Simulation summary

FeIr3 (Pm-3m) was studied in optB88-vdW (remark: not the ground state), where its incompressibility equals 271 GPa. Within CHGNet 0.3.0 (machine-learned potential), KRbCo2O3 (R-3m) (remark: not the ground state) is found to have an incompressibility of 22 GPa. Within PET-MAD-S 1.6 (machine-learned potential), ordered Ga0.75Al0.25P (P-4m2) is found to have an incompressibility of 79 GPa. Within optB86b-vdW, Cu (Fm-3m) is found to have an incompressibility of 150 GPa. In experiments on Cu (Fm-3m), the bulk modulus is 139 GPa (99.90% pure).